Computed values

Calculations on Zr in place of one Si atom 2.6 Å below the Si/Ti-terminated Ti5Si3(0001) surface with rev-vdW-DF2 yield a z(Zr) − z(top atoms of clean surface) of -2.52 angstrom, a displacement Δr of Zr from its nominal lattice site of 0.22 angstrom, a Zr–Ti NN distance of 2.65 angstrom, a Zr–Si NN distance of 2.81 angstrom, a net Bader charge of Zr of -0.32 e and a largest shift in a host atom's position of 0.26 angstrom.
Calculations on Zr substituted for one Ta atom 3.7 Å beneath the N-terminated (10-11) surface of ε-TaN with rev-vdW-DF2 yield a z(Zr) − z(top atoms of clean surface) of -3.68 angstrom, a displacement Δr of Zr from its nominal lattice site of 0.02 angstrom, a Zr–N NN distance of 2.20 angstrom, a Zr–Ta NN distance of 2.94 angstrom, a net Bader charge of Zr of 1.87 e and a largest shift in a host atom's position of 0.09 angstrom.
With rev-vdW-DF2, we obtain for Zr substituting for one Ti atom at a depth of 2.2 Å in Ti(0001) (remark: magnetic, but relaxed without spin) a z(Zr) − z(top atoms of clean surface) of -2.04 angstrom, a displacement Δr of Zr from its nominal lattice site of 0.12 angstrom, a Zr–Ti NN distance of 2.82 angstrom, a net Bader charge of Zr of -0.10 e and a largest shift in a host atom's position of 0.19 angstrom.